Simulation summary

CH2CHCH2 adsorbed on Ni/Si-terminated NiSi(010) (axes b < a < c) / rev-vdW-DF2 / closest C(ads)–Si(surf) contact: 1.92 Å / largest C-H bond length inside the adsorbate: 1.14 Å / longest C–C bond in the adsorbed species: 1.56 Å